Simulation summary

formula  symmetry  system  method  remark  result
Sr2Cu3O5  #65  cobalt substituting for copper (CoCu) (site 1 of 2), 1 in every 12 substituted  HISS  -  largest single-site spin moment (m_max) 2.576 μB
SrNi2Ga2  -  slab model of the (101) surface, ≈12-Å-thick layer, indices in the ordered crystal's lattice basis  GGA-PBEsol  -  a-axis length 4.145 Å; unit-cell parameter b 11.08 Å; average nearest-neighbor distance ⟨dNN⟩ 2.442 Å; vertical distance between the top and bottom atoms 10.46 Å
FePd6Zn5  C2/m  (100) surface, 19.6 Å film  GGA-PBEsol  -  electronic DOS in a window of about ±0.2 eV centered on the Fermi energy 0.449 states/eV per atom; degree of spin polarisation around EF -37.55 %; largest single-site spin moment (m_max) 3.130 μB
SrCa3Zn  #8  -  AM05  -  electronic DOS in a window of about ±0.2 eV centered on the Fermi energy 1.107 states/eV per atom
Pd3In  #194  (0001) facet, film 15.9 angstroms in thickness  rev-vdW-DF2  -  vacuum work function 5.06 eV
YNbSn  #129  (100) facet, film 10.4 angstroms in thickness  MS1  doubtful: it includes the strain energy of another functional's geometry  specific surface energy 1.55 J/m^2
NbAs2  C2/m  Cr substituting for Nb, 16.7% Cr  r²SCAN  doubtful  M_tot per cell 1.018 μB
Au2Cu2Sn  P4/mbm  Al substituting for Sn, 1 in 6  SOGGA  -  electronic DOS in a window of about ±0.4 eV centered on the Fermi energy 0.281 states/eV per atom
WC-type NbN  P-6m2  Ru substituting for Nb, 1 in 18  r²SCAN  -  substitution energy E_sub 3.84 eV
FeCo2PdNi4  #115  germanium substituting for nickel (GeNi) (next to 4 Co, 4 Ni and 4 Pd), 1 in every 16 substituted  r2SCAN+rVV10  -  electronic DOS in a window of about ±0.4 eV centered on the Fermi energy 0.769 states/eV per atom; degree of spin polarisation around EF -62.16 %; M_tot per cell 37.76 μB; largest single-site spin moment (m_max) 3.064 μB
La2AsTe  #166  (10-10) facet, film 11.4 angstroms in thickness  r²SCAN  -  specific surface energy 1.15 J/m^2
Zr4CuC2N  R-3m  -  r²SCAN  -  electronic DOS in a window of about ±0.2 eV centered on the Fermi energy 0.514 states/eV per atom
Sc3Ru2In3  #157  neutral vacant scandium site (VSc), 24-atom supercell  r²SCAN  -  average outward relaxation of the first-neighbor shell around the defect -0.064 Å; largest atomic shift in the host crystal 0.299 Å
YUBi2  #123  -  HSE  doubtful  enthalpy of mixing ΔH_mix from the Fm-3m end members UBi and YBi 128.4 meV atom⁻¹
Ru5Co  #164  -  DFT-LDA  -  electronic DOS in a window of about ±0.4 eV centered on the Fermi energy 0.967 states/eV per atom; degree of spin polarisation around EF -2.23 %; largest single-site spin moment (m_max) 0.895 μB
Mg4RhGa  #140  neutral vacant rhodium site (VRh), 24-atom host supercell, chemical potentials taken from the elemental phases  r²SCAN  doubtful  E_f 2.18 eV
CaNiSnGe2  #42  -  r²SCAN  -  electronic DOS in a window of about ±0.4 eV centered on the Fermi energy 0.352 states/eV per atom
VCo2Ga  Fm-3m  (110) surface, 8.0 Å film  DFT-LDA  doubtful: it includes the strain energy of another functional's geometry  specific surface energy 2.28 J/m^2
TeSe5  #5  (100) facet, film 21.1 angstroms in thickness  r²SCAN  doubtful: it includes the strain energy of another functional's geometry  specific surface energy 0.24 J/m^2
Cd5Zn2Se3Te4  R3m  Sb substituting for Se (site 2 of 3), 1 in 9  r²SCAN  -  a-axis length 4.422 Å; cell parameter along the c axis 76.29 Å; ⟨dNN⟩ (dopant site, 4-fold coordination) 2.703 Å; relative variation of the volume per atom 0.843 %
D019 Mg3Y  -  neutral vacant magnesium site (VMg), magnesium-rich, 24 atoms/cell  DFT-LDA  doubtful: it includes the strain energy of another functional's geometry  E_f 1.61 eV
NiNbP2  P63/mmc  -  PET-OMat-S (machine-learned potential)  -  K0 168 GPa
RuCoAl  Cmcm  (001) surface, 8.5 Å film  DFT-LDA  -  calculated energy gap 0.00 eV
LaPdZn2Si  #44  (010) facet, film 8.6 angstroms in thickness  HSE  -  calculated energy gap 0.00 eV